Calculated properties

| crystal | space group | theory | σ_abs/V for a small spherical nanoparticle in water at λ = 400–700 nm [μm²/μm³] | σ_abs/V for a small spherical nanoparticle in water at λ = 700–1350 nm [μm²/μm³] |
|---|---|---|---|---|
| ordered Ba₀.₅Sr₀.₅Pd₂ | F4̄3m | r²SCAN | 17 | 3.9 |